Computed values

[r2SCAN] Cd4HgS3Te2 (space group No. 8): cell parameter a = 14.43 Å, b-axis lattice constant = 4.360 Å, c-axis lattice parameter = 10.63 Å
[r2SCAN] YCu2Si2, (100) film, about 8 Å thick, with Ni for the outermost Cu: near-Fermi-level density of states (DOS, window half-width ≈ 0.2 eV) = 0.641 states/eV per atom
[PBEsol] GePd3(010) surface (space group No. 62), 7.8 Å slab: near-Fermi-level density of states (DOS, window half-width ≈ 0.2 eV) = 0.534 states/eV per atom
[PBEsol] Al3CoCuNi(110) surface (space group No. 99), 6.1 Å slab: specific surface energy = 1.8 J/m2
[MS1] Mo5TaTi2 (space group No. 131) (remark: doubtful: it includes the strain energy of another functional's geometry): E_form = -0.1 eV atom⁻¹
[r2SCAN+rVV10] Mo3Nb2S7Se3 (space group No. 8), two-dimensional (2D) nanosheet, 1L nanosheet: calculated energy gap = 0.2 eV
[HSE06] Bi2CaIn3(001) surface (space group No. 15), 4.5 Å slab: near-Fermi-level density of states (DOS, window half-width ≈ 0.2 eV) = 0.420 states/eV per atom
[PET-OMat-S (machine-learned potential)] GaNi2Sc3 (space group No. 123): elastic stiffness constant C44 = 53.16 GPa, Hill-averaged Poisson ratio = 0.296, speed of sound (longitudinal, polycrystalline) = 5.432 km/s, isotropic aggregate V_S = 2.923 km/s, Θ_D (elastic) = 378.5 K
[HSE06] Hf4ZnN2 (space group P21/m), neutral N interstitial, 28-atom cell, from the pure elements (remark: doubtful: it includes the strain energy of another functional's geometry): E_form = -1.3 eV
[rev-vdW-DF2] layered LiNbO2, scandium on the niobium site, on 1 of 8 sublattice sites (remark: doubtful: it includes the strain energy of another functional's geometry): energy of substitution = -0.8 eV
[r2SCAN] Mg4NbPd5 (space group P4/mmm), neutral Pd vacancy (site 2 of 3), 40-atom cell, from the pure elements: E_form = 2.4 eV
[SOGGA] CaPt2SiZn (space group No. 129), neutral zinc interstitial, 30-atom cell, μ_i = μ_i(pure element) (remark: doubtful: it includes the strain energy of another functional's geometry): E_form = 1.5 eV
[PET-MAD-S 1.6 (machine-learned potential)] Ge2N4Sn (space group No. 227): E_form = 0.0 eV atom⁻¹
[SevenNet-l3i5 (machine-learned potential)] BaCaSn2Zn2 (space group No. 8) (remark: doubtful: the cell and its end members may not have kept one structure): ΔE_mix vs. P63mc CaZnSn and P63mc BaZnSn = -16.01 meV/atom
[PBEsol] C7TiZr6 (space group No. 12): near-Fermi-level density of states (DOS, window half-width ≈ 0.4 eV) = 0.167 states/eV per atom
[r2SCAN+D3(BJ)] Hg2Te3Zn(100) surface (space group No. 119), 4.5 Å slab: ionisation energy = 5.2 eV
[PBEsol] In2SbTi5 (space group No. 139), neutral vacant titanium site (next to 4 Sb and 8 Ti), supercell of 32 atoms: near-Fermi-level density of states (DOS, window half-width ≈ 0.4 eV) = 0.980 states/eV per atom
[PBEsol] Ga3Rh(100) surface (space group No. 136), 9.7 Å slab: near-Fermi-level density of states (DOS, window half-width ≈ 0.2 eV) = 0.432 states/eV per atom
[r2SCAN] NiO2, fluorine on the oxygen site in a sheet, on 1 of 24 sublattice sites: total spin moment per cell = 1 Bohr magnetons
[PBEsol] CeNi2As2 (space group P4/nmm): near-Fermi-level density of states (DOS, window half-width ≈ 0.2 eV) = 1.423 states/eV per atom
[r2SCAN+SOC] Pd4Sc2YZn(11-20) surface (space group No. 166), 9.1 Å slab: work function = 3.6 eV
[HSE06] GePt5(110) surface (space group No. 12), 8.9 Å slab: calculated energy gap = 0.0 eV
[HISS] Ba2LaO6Ta (space group No. 148), cerium on the barium site, 12.5% Ce doping: calculated E_gap (HOMO-LUMO) = 0.363 eV, maximum local spin moment = 1.026 Bohr magnetons
[DD-RSH-CAM] Br4CdMn (space group No. 166): calculated max. energy gap near E_F = 5.199 eV, calculated E_gap (HOMO-LUMO) = 5.199 eV, maximum local spin moment = 4.681 Bohr magnetons